We ran DFT (r2SCAN) on MgRhPdCu (F-43m) and found that its permittivity at 633 nm (ε1) is -6.5 and its permittivity at 633 nm (ε2) is 23.
When Sr2CaMg5 intermetallic (I4/mmm, no. 139) is calculated with DFT (r2SCAN), the permittivity at 633 nm (ε1) is -9.8 and the permittivity at 633 nm (ε2) is 11.
When Ag6(BO4)(SO4) (I41/amd, no. 141) is calculated with DFT (r2SCAN), the permittivity at 633 nm (ε1) is 4.6 and the permittivity at 633 nm (ε2) is 1.5.
We ran r²SCAN+rVV10 on Ca3Ni (Cmcm) and found that its permittivity at 633 nm (ε1) is -10 and its permittivity at 633 nm (ε2) is 12.
When Sr2Pd2Ga intermetallic (Fdd2, no. 43) is calculated with DFT (r2SCAN), the permittivity at 633 nm (ε1) is -6.5 and the permittivity at 633 nm (ε2) is 11.
We ran DFT (r2SCAN) on calcium chromium iron carbide (CaCrFeC2) (I-4m2, no. 119) and found that its permittivity at 633 nm (ε1) is 2.3 and its permittivity at 633 nm (ε2) is 10.
When ScZrZn4 (F-43m) is calculated with DFT (r2SCAN), the permittivity at 633 nm (ε1) is -8.7 and the permittivity at 633 nm (ε2) is 15.
We ran DFT (r2SCAN) on zirconium ruthenium silicide (Zr3Ru5Si2) (P4/mbm, no. 127) and found that its permittivity at 633 nm (ε1) is 16 and its permittivity at 633 nm (ε2) is 26.
We ran DFT (r2SCAN) on TmRe2 intermetallic (P63/mmc, no. 194) and found that its permittivity at 633 nm (ε1) is -7.5 and its permittivity at 633 nm (ε2) is 31.
When Ca2Pd5Zn2Ga intermetallic (P4/mbm, no. 127) is calculated with DFT (r2SCAN), the permittivity at 633 nm (ε1) is -8.5 and the permittivity at 633 nm (ε2) is 12.
We ran DFT (r2SCAN) on MgCuAuGa (F-43m) and found that its permittivity at 633 nm (ε1) is -0.09 and its permittivity at 633 nm (ε2) is 30.
We ran DFT (r2SCAN) on Ag4Au5Zn intermetallic (P4/mmm, no. 123) and found that its permittivity at 633 nm (ε1) is -16 and its permittivity at 633 nm (ε2) is 3.1.